Computed values

C5NbSi3W (P3m1, no. 156)
functional: SevenNet-l3i5 (machine-learned potential)
remark: without LO-TO splitting
highest Γ-point phonon frequency: 859 1/cm

AgRbK2Cl4 (P2/m)
functional: GGA-PBEsol
remark: without LO-TO splitting
highest Γ-point phonon frequency: 212 1/cm